First-principles data

Crystal & Space group & Functional & Screening wave vector [Å⁻¹] \\
\hline
ZnIn2SiN4 & Pmn21 & a fit to the RPA's screening (on r2SCAN's bands) & 1.38 \\
Ca2MoTeO8 & P2 & a fit to the RPA's screening (on r2SCAN's bands) & 1.41 \\
orthorhombic CuLi$_{2}$Cs$_{3}$SeS$_{2}$ & Pmmn, #59 & a fit to the RPA's screening (on r2SCAN's bands) & 1.20 \\
orthorhombic PdRb$_{2}$Te$_{2}$ & Immm, #71 & a fit to the RPA's screening (on r2SCAN's bands) & 1.13 \\
trigonal AlCdCaSiAs & P3m1, #156 & a fit to the RPA's screening (on r2SCAN's bands) & 1.21 \\
NiAs-type magnesium telluride & - & a fit to the RPA's screening (on r2SCAN's bands) & 1.18 \\
orthorhombic PdCs$_{2}$Te$_{2}$ & Immm, #71 & a fit to the RPA's screening (on r2SCAN's bands) & 1.14 \\
orthorhombic HfAgCsSe$_{2}$S & Pnma, #62 & a fit to the RPA's screening (on r2SCAN's bands) & 1.23 \\
hexagonal GaScO$_{3}$ & P6$_{3}$cm, #185 & a fit to the RPA's screening (on r2SCAN's bands) & 1.45 \\
rhombohedral yttrium(III) telluride & R$\bar{3}$m, #166 & a fit to the RPA's screening (on r2SCAN's bands) & 1.18 \\
SnS2 & Fd-3m & a fit to the RPA's screening (on r2SCAN's bands) & 1.27 \\
triclinic CaBaH$_{4}$ & P$\bar{1}$, #2 & a fit to the RPA's screening (on r2SCAN's bands) & 1.22 \\
orthorhombic ZrAgRbS$_{3}$ & Cmcm, #63 & a fit to the RPA's screening (on r2SCAN's bands) & 1.25 \\
chalcopyrite copper aluminum disulfide & I$\bar{4}$2d, #122 & a fit to the RPA's screening (on r2SCAN's bands) & 1.29 \\
trigonal CuYSe$_{2}$ & P3m1, #156 & a fit to the RPA's screening (on r2SCAN's bands) & 1.26 \\
monoclinic In$_{5}$P$_{8}$S$_{5}$ & C2, #5 & a fit to the RPA's screening (on r2SCAN's bands) & 1.20 \\
orthorhombic Hf$_{2}$LaNaO$_{6}$ & Pmn2$_{1}$, #31 & a fit to the RPA's screening (on r2SCAN's bands) & 1.41 \\
alpha-quartz-type aluminium phosphate & - & a fit to the RPA's screening (on r2SCAN's bands) & 1.40 \\
orthorhombic HfK$_{2}$GeO$_{5}$ & Cmcm, #63 & a fit to the RPA's screening (on r2SCAN's bands) & 1.39 \\
trigonal BiGa$_{12}$As$_{11}$ & P3m1, #156 & a fit to the RPA's screening (on r2SCAN's bands) & 1.18 \\
AgIn2PN4 & Pmn21 & a fit to the RPA's screening (on r2SCAN's bands) & 1.40 \\
cubic NbZrBaRbO$_{6}$ & F$\bar{4}$3m, #216 & a fit to the RPA's screening (on r2SCAN's bands) & 1.41 \\
cubic lutetium pyrogermanate & - & a fit to the RPA's screening (on r2SCAN's bands) & 1.50 \\
Na2HgGeO4 & Pc & a fit to the RPA's screening (on r2SCAN's bands) & 1.26 \\